DFT results

| crystal | space group | system | method | remark | result |
|---|---|---|---|---|---|
| dimagnesium plumbide | Fm-3m | +3% uniaxial strain along [001], other dimensions held | DFT (PBEsol) | - | DOS within ~0.2 eV of EF 0.114 states/eV per atom; E_strained − E_unstrained 4.454 meV atom⁻¹; longitudinal stress in uniaxial tension (+) or compression (−) 1.789 GPa |
| Bi3Sb2Te5 | R-3m | - | revPBE | - | DOS within ~0.2 eV of EF 0.560 states/eV per atom |
| AgCu2Ni | F-43m | - | revPBE | - | DOS within ~0.2 eV of EF 0.479 states/eV per atom; average Fermi velocity 5.566 10⁵ m/s |
| SnGe | Pmma | -1.6% uniaxial strain along [100] | DFT (PBE) | doubtful | DOS within ~0.2 eV of EF 0.089 states/eV per atom |
| TaWC2 | R-3m | +2.25% shear strain between [11-20] and [0001] | DFT-LDA | - | DOS within ~0.2 eV of EF 0.374 states/eV per atom; average Fermi velocity 7.474 10⁵ m/s; E_strained − E_unstrained 4.640 meV atom⁻¹; τ_shear 6.357 GPa |
| Ba2TiVS6 | P-3m1 | +1.5% uniaxial strain along [11-20] | SCAN | doubtful | DOS within ~0.2 eV of EF 0.205 states/eV per atom |
| PtInAl | F-43m | +1.2% biaxial strain in the (001) plane | DFT (PBE) | - | DOS within ~0.2 eV of EF 0.394 states/eV per atom; average Fermi velocity 10.63 10⁵ m/s; E_strained − E_unstrained 2.263 meV atom⁻¹; mean biaxial stress (tension positive) 1.456 GPa |
| PtNiCu2 | R3m | - | DFT (PBEsol) | - | DOS within ~0.2 eV of EF 0.865 states/eV per atom; average Fermi velocity 3.589 10⁵ m/s; spin polarization ratio near the Fermi energy -49.58 %; maximum site-projected spin moment 0.432 Bohr magnetons |
| Zr2OsCo3 | R-3m | - | DFT (PBEsol) | - | DOS within ~0.2 eV of EF 1.180 states/eV per atom; spin polarization ratio near the Fermi energy -7.64 %; maximum site-projected spin moment 0.348 Bohr magnetons |
| AlBNAs | P3m1 | - | DFT-LDA | doubtful | DOS within ~0.2 eV of EF 0.174 states/eV per atom |
| NbTaC2 | P4/mmm | - | DFT (r2SCAN) | - | DOS within ~0.2 eV of EF 0.324 states/eV per atom; average Fermi velocity 8.960 10⁵ m/s |
| MoNbAg2Al4 | Pmm2 | - | DFT-LDA | - | DOS within ~0.2 eV of EF 0.605 states/eV per atom |